Computed values

Ni8As2P (C2/m); DFT-r2SCAN; Ni 3d PDOS per atom integrated over occupied states 8.9; normalized first moment of the occupied Ni 3d projected density of states about EF -2.05 eV; As 4s PDOS per atom integrated over occupied states 1.6; normalized first moment of the occupied As 4s projected density of states about EF -12.94 eV; As 4p PDOS per atom integrated over occupied states 3.8; normalized first moment of the occupied As 4p projected density of states about EF -5.58 eV
LaMg2Al9 (R-3m); DFT-r2SCAN; mean Bader charge on lanthanum atoms 1.19 e; mean Bader charge on magnesium atoms 1.52 e; mean Bader charge on aluminum atoms -0.47 e
Ca2Pt2GaGe3 (Cm); DFT-r2SCAN; interband contribution to ε2 at 0.5 eV 47; interband contribution to ε2 at 0.75 eV 36; interband contribution to ε2 at 1 eV 26; interband contribution to ε2 at 1.25 eV 17; interband contribution to ε2 at 1.5 eV 15; interband contribution to ε2 at 2 eV 14
Na3Mn2TiS6 (C2/m); DFT-r2SCAN; theoretical band-gap energy 0.00 eV
Ca3AuSb (P21/m); r²SCAN+rVV10; density of states at the Fermi energy including spin-orbit interaction 0.37 per eV per atom
Na3VO2(HIO6)·5H2O (P-1); r²SCAN+rVV10; mean Bader charge on sodium atoms 0.89 e; mean Bader charge on vanadium atoms 2.27 e; mean Bader charge on hydrogen atoms 0.62 e; mean Bader charge on iodine atoms 3.62 e; mean Bader charge on oxygen atoms -1.19 e
BiRhF6 (R-3); DFT-r2SCAN; V/N 14.7 A^3/atom
TiTa2Pt (Ama2); DFT-r2SCAN; density of states at the Fermi energy including spin-orbit interaction 0.46 per eV per atom; cohesive energy Ec including the spin-orbit interaction 6.80 eV/atom
InGe2Te3 (Immm); r²SCAN+rVV10 (remark: metallic, and in good metals electrons carry most of the heat); ratio of bulk to shear moduli (K/G) 1.81; longitudinal speed of sound 3.63 km s⁻¹; transverse sound velocity 2.05 km s⁻¹; average sound speed v_avg 2.28 km s⁻¹; ΘD 225 K; minimum lattice thermal conductivity 0.47 W/m·K
SrPt2AlSi (P4/nmm); DFT-r2SCAN; unscreened plasma energy of the conduction electrons 4.93 eV; lowest bare plasma energy over all polarisations 3.87 eV; lowest volume plasmon energy Ep 14.94 eV; localised surface plasmon Q factor (−ε1/ε2) for 633 nm light 1.1; solar absorptivity of the opaque material 33 %; fraction of daylight transmitted by a 10-nm-thick film 43 %
C18H20N4O8 (P-1); DFT-HSE06; theoretical band-gap energy 3.01 eV
Mg5Ni3 (C2/c); DFT-r2SCAN; λ at the reflectance dip 540 nm; reflectance R(λ_dip) 54 %